Calculations on the initial uptake of HfCl4 after the inhibitor acetic acid (100 Pa; a layer with a one-molecule gap in each cell wherever it stays) on bare Cu(111) vs. a-SiO2 (4.1 OH/nm²) (10 Pa precursor partial pressure) with transition-state theory on rev-vdW-DF2//r²SCAN+rVV10 (no better than guessing on published processes) (remark: this method missed its lab check on sticking probabilities; first steps on ideal surfaces, not a film's selectivity; one patch of a glass that a learned potential made; the slab has a lower form; this approach missed its lab check on selectivity; uptake on Cu(111) is rough; uptake on SiO2 may be too low) yield a log10 of the uptake rate on Cu(111) over that on SiO2 (150 °C) of 1.4.